Computed values

rev-vdW-DF2 run on GaTeSiAs, sheet finished: ΔHf = -0.05 eV per atom